Formula	Space group	Case	Theory	Remark	Change in the relaxed work of separation per He atom (its segregation energy from the crystal to the new surface, negative if it embrittles) [eV]	Relative change in the relaxed work of separation (from the pure crystal's) [%]	Relaxed work of separation (both faces together) [J/m²]
copper	Fm-3m	cleavage along a (100) plane decorated with He interstitials, 3.92 He atoms/nm² (1 per 4 primitive surface cells), charge-neutral supercell, cleaved between atomic layers 1.79 Å apart	PBEsol on rescaled r²SCAN geometries	not checked against measurements	-4.23	-73.3	0.971